Compound; Symmetry; Case; Theory; Remark; E_surf [J/m²]
cubic perovskite SrNbO3; Pm-3m; (110) surface; DFT-r2SCAN; -; 1.49
MoAl2N4 (101) surface; I-42d; -; DFT-r2SCAN; may be polar; 2.36
AuSbTe; C2/c; (110) surface; r2SCAN+rVV10; -; 0.40
NiFe2 (11-20) surface; P-3m1; -; DFT-r2SCAN; -; 2.32
Nb2Ti4GaScO16 (010) surface; P2; -; DFT-r2SCAN; may be polar; 1.28
HgPd2 (10-10) surface; P-3m1; -; r2SCAN+rVV10; -; 1.15
Sn3RhCo3Ge3Te6 (10-11) surface; R-3; spin-restricted; DFT-r2SCAN; -; 0.74
Nb2Ti2InPbBa2O12 (112) surface; P-4m2; -; DFT-r2SCAN; -; 0.88
NF3; P63mc; (10-11) surface; r2SCAN+rVV10; -; 0.08
Al2HgSiP4 (102) surface; I-42m; -; DFT-r2SCAN; -; 0.90
CO2; P42/mnm; (001) surface; DFT-r2SCAN; -; 0.06
Gd2Mn2Ni5Cu3; Cmcm; (010) surface; DFT-r2SCAN; -; 1.72
Cs6O (103) surface; I4/mmm; -; DFT-r2SCAN; perhaps lowered by a distortion; 0.06
chalcopyrite SnMgAs2 (102) surface; -; -; r2SCAN+rVV10; -; 0.79
BiPb3InHg (12-31) surface; P-6; -; DFT (LDA); -; 0.47
MgCuNaSiS4 (110) surface; Pc; -; DFT-r2SCAN; perhaps lowered by a distortion; 0.42